Calculated properties

formula; case; functional; remark; result
HfO₂ (Pca2₁) doped with Ce at 6.25% of the cation sublattice; -2% biaxially strained (111) film, disorder represented by a single Hf₃₀Ce₂O₆₄ SQS, concerted polarization flip along the tetragonal pathway; LDA; "not checked against measurements; the tetragonal structure is distorted"; "polarization switching barrier 61.4 meV per formula unit; energy difference between the reversed and initial states at fixed dopant positions 9.0 meV per formula unit; P_sp (half the switching charge along c) 57.7 μC cm⁻²"
HfO₂ (Pca2₁) doped with Ce at 25% of the cation sublattice; stress-free, single Hf₂₄Ce₈O₆₄ special quasirandom structure, collective polarization reversal through the nonpolar tetragonal intermediate; GGA-PBEsol; "not checked against measurements; the tetragonal structure is distorted"; "polarization switching barrier 20.2 meV per formula unit; energy difference between the reversed and initial states at fixed dopant positions -3.3 meV per formula unit; P_sp (half the switching charge along c) 40.6 μC cm⁻²"
polar orthorhombic (Pca21) HfO2 with Si on 6.25% of the cation sites; (001) film at -2% biaxial strain, one quasi-random Hf30Si2O64 cell, uniform polarization reversal with the polar and spacer layers swapping roles; r²SCAN; not checked against measurements; "polarization switching barrier 56.5 meV per formula unit; energy difference between the reversed and initial states at fixed dopant positions 0.0 meV per formula unit; P_sp (half the switching charge along c) 47.5 μC cm⁻²"
wurtzite GaN with B on 12.5% of the cation sites; stress-free, one quasi-random Ga42B6N48 cell, lowest unconstrained path found for polarization reversal in 48 formula units; HSE06 on r2SCAN+rVV10 geometries; not checked against measurements; polarization switching barrier 102.0 meV per formula unit
wurtzite GaN with Y on 25% of the cation sites; stress-free, one quasi-random Ga36Y12N48 cell, lowest unconstrained path found for polarization reversal in 48 formula units; GGA-PBEsol; not checked against measurements; polarization switching barrier 81.4 meV per formula unit
wurtzite-type AlN with zinc substituted on 25% and silicon on 25% of the cation sites; unstressed, one Al₂₄Zn₁₂Si₁₂N₄₈ SQS, uniform polarity inversion across the flat-layer hexagonal state; r2SCAN+rVV10; not checked against measurements; "polarization switching barrier 392.5 meV per formula unit; energy difference between the reversed and initial states at fixed dopant positions 10.5 meV per formula unit; P_sp (half the switching charge along c) 139.6 μC cm⁻²"
Pca2₁ Hf₀.₅Zr₀.₅O₂ with 6.25% Ga on cation sites, compensated by vacancies on 1.56% of O sites; (001) film, biaxial strain ε = -1%, one Hf₁₅Zr₁₅Ga₂O₆₃ quasirandom cell, lowest-lying unconstrained +P to −P path found, 32 f.u.; LDA; not checked against measurements; polarization switching barrier 31.1 meV per formula unit
wurtzite AlN with La on 16.7% of the cation sites; (0001) film at -1% biaxial strain, one quasi-random Al40La8N48 cell, lowest unconstrained path found for polarization reversal in 48 formula units; HSE06 on r2SCAN+rVV10 geometries; not checked against measurements; polarization switching barrier 46.0 meV per formula unit
Pca2₁ ZrO₂ with In on 12.5% and Nb on 12.5% of the cation sites; stress-free, single Zr₂₄In₄Nb₄O₆₄ special quasirandom structure, collective polarization reversal through the nonpolar tetragonal intermediate; HSE06 on r2SCAN+rVV10 geometries; not checked against measurements; polarization switching barrier 31.7 meV per formula unit
polar orthorhombic (Pca21) HfO2 with Sn on 3.12% of the cation sites and uncompensated vacancies on 1.56% of the O sites; stress-free, one quasi-random Hf31SnO63 cell, lowest unconstrained path found for polarization reversal in 32 formula units; HSE06 on r2SCAN+rVV10 geometries; "not checked against measurements; the path passes a structure below both polar states; the saddle is unconfirmed; a path that begins at a vacancy wasn't tried"; polarization switching barrier 69.7 meV per formula unit
wurtzite ZnO alloyed with Cd at 41.7% of the cation sites; stress-free, one Zn₂₈Cd₂₀O₄₈ SQS, most favourable unconstrained ferroelectric reversal path identified in a cell of 48 f.u.; r²SCAN; not checked against measurements; polarization switching barrier 49.6 meV per formula unit
wurtzite GaN alloyed with Sc at 50% of the cation sites; (0001) film, biaxial strain ε = -2%, one Ga₂₄Sc₂₄N₄₈ quasirandom cell, lowest-lying unconstrained +P to −P path found, 48 f.u.; LDA; not checked against measurements; polarization switching barrier 77.6 meV per formula unit
Pca2₁ Hf₀.₅Zr₀.₅O₂ with 3.12% Ca on cation sites, compensated by vacancies on 1.56% of O sites; -1% biaxially strained (001) film, disorder represented by a single Zr₁₆Hf₁₅CaO₆₃ SQS, concerted polarization flip along the tetragonal pathway; r²SCAN; not checked against measurements; "polarization switching barrier 50.4 meV per formula unit; energy difference between the reversed and initial states at fixed dopant positions 18.6 meV per formula unit; P_sp (half the switching charge along c) 50.3 μC cm⁻²"
polar orthorhombic (Pca21) HfO2 with Al on 6.25% of the cation sites and compensating vacancies on 1.56% of the O sites; (001) film at +2% biaxial strain, one quasi-random Hf30Al2O63 cell, lowest unconstrained path found for polarization reversal in 32 formula units; LDA; "not checked against measurements; the path passes a structure below both polar states; its saddle is one of uniform reversal"; polarization switching barrier 36.8 meV per formula unit
wurtzite-type GaN substituted with beryllium on 6.25% of the cation sites and compensating nitrogen vacancies on 2.08% of the nitrogen sites; unstressed, one Ga₄₅Be₃N₄₇ SQS, uniform polarity inversion across the flat-layer hexagonal state; r2SCAN+rVV10; not checked against measurements; "polarization switching barrier 446.6 meV per formula unit; energy difference between the reversed and initial states at fixed dopant positions 19.5 meV per formula unit; P_sp (half the switching charge along c) 133.2 μC cm⁻²"
polar orthorhombic (Pca21) Hf0.5Zr0.5O2 with Gd on 6.25% of the cation sites and compensating vacancies on 1.56% of the O sites; (111) film at +2% biaxial strain, one quasi-random Hf15Zr15Gd2O63 cell, uniform polarization reversal through the tetragonal structure; GGA-PBEsol; "not checked against measurements; the tetragonal structure is distorted"; "polarization switching barrier 33.1 meV per formula unit; energy difference between the reversed and initial states at fixed dopant positions 13.2 meV per formula unit; P_sp (half the switching charge along c) 43.8 μC cm⁻²"
Pca2₁ ZrO₂ with 3.12% Zn on cation sites, compensated by vacancies on 1.56% of O sites; zero stress, single Zr₃₁ZnO₆₃ SQS, homogeneous polarization switching via Pbcm, O ions crossing the cation planes; HSE06 on r2SCAN+rVV10 geometries; not checked against measurements; polarization switching barrier 153.9 meV per formula unit
polar orthorhombic (Pca21) ZrO2 with Ba on 3.12% of the cation sites and compensating vacancies on 1.56% of the O sites; (001) film at -1% biaxial strain, one quasi-random Zr31BaO63 cell, lowest unconstrained path found for polarization reversal in 32 formula units; r2SCAN+rVV10; not checked against measurements; polarization switching barrier 29.0 meV per formula unit
wurtzite-type AlN with magnesium substituted on 12.5% and silicon on 12.5% of the cation sites; stress-free, one Al₃₆Mg₆Si₆N₄₈ SQS, most favourable unconstrained ferroelectric reversal path identified in a cell of 48 f.u.; r²SCAN; not checked against measurements; polarization switching barrier 75.1 meV per formula unit
polar orthorhombic (Pca21) Hf0.5Zr0.5O2 with Gd on 12.5% of the cation sites, Si on 6.25% of the cation sites and compensating vacancies on 3.12% of the O sites; stress-free, one quasi-random Hf13Zr13Gd4Si2O62 cell, uniform polarization reversal with oxygen crossing the cation planes, through Pbcm; r2SCAN+rVV10; "not checked against measurements; a more distorted form of the stress-free polar phase is lower"; "polarization switching barrier 171.7 meV per formula unit; energy difference between the reversed and initial states at fixed dopant positions 32.0 meV per formula unit; P_sp (half the switching charge along c) 71.6 μC cm⁻²"
HfO₂ (Pca2₁) doped with C at 6.25% of the cation sublattice; stress-free, one Hf₃₀C₂O₆₄ SQS, most favourable unconstrained ferroelectric reversal path identified in a cell of 32 f.u.; GGA-PBEsol; not checked against measurements; polarization switching barrier 36.5 meV per formula unit
wurtzite Al₀.₆₇Sc₀.₃₃N alloyed with Ga at 16.7% of the cation sites; (0001) layer under equibiaxial strain of -1%, one Al₂₄Sc₁₆Ga₈N₄₈ special quasi-random cell, domain-wall-free polarity inversion through the h-BN-like layered structure; GGA-PBEsol; not checked against measurements; "polarization switching barrier 296.9 meV per formula unit; energy difference between the reversed and initial states at fixed dopant positions 1.6 meV per formula unit"
HfO₂ (Pca2₁) doped with Si at 3.12% of the cation sublattice; zero stress, single Hf₃₁SiO₆₄ SQS, homogeneous polarization switching via Pbcm, O ions crossing the cation planes; GGA-PBEsol; not checked against measurements; "polarization switching barrier 176.6 meV per formula unit; energy difference between the reversed and initial states at fixed dopant positions 0.1 meV per formula unit; P_sp (half the switching charge along c) 72.9 μC cm⁻²"
wurtzite GaN alloyed with B at 8.33% of the cation sites; (0001) layer under equibiaxial strain of -2%, one Ga₄₄B₄N₄₈ special quasi-random cell, domain-wall-free polarity inversion through the h-BN-like layered structure; GGA-PBEsol; not checked against measurements; "polarization switching barrier 531.5 meV per formula unit; energy difference between the reversed and initial states at fixed dopant positions -0.1 meV per formula unit"